DFT results

Compound	Space group	System	Method	Remark	Calculated energy band gap [eV]
SnPb₄Se₂Te₃	#44	-	HSE	-	0.71
AlInAg₂Sc₄	#166	-	LDA	-	0.00
Cu4Ge2SeS5	P1	-	HSE	-	1.20
Cr₂ReO₆	#136	(001) face, 9.0 Å film	HISS	-	1.43
Zn₃SSe₂	#9	(010) face, 17.6 Å film	r2SCAN+D3(BJ)+SOC	-	2.19
Hf3Sn5B4N4	Cm	-	GGA-PBEsol	-	0.00
Cu₂CeLa₃O₈	#38	-	r²SCAN	-	0.00
La₃Si₂C₂	#139	-	HSE	-	0.00
CoAgCs₂I₆	#164	-	M08-SO	-	3.99
V8Au	I4/mmm	(101) surface, 8.7 Å film	HSE	-	0.00
Ba4SiBr4	P-1	-	HSE	-	0.96
Bi₃Hg₄Ba₄K₄Sb	#215	-	DD-r2SCANH	doubtful: the k-points may have missed a band edge, or a crossing of bands	1.25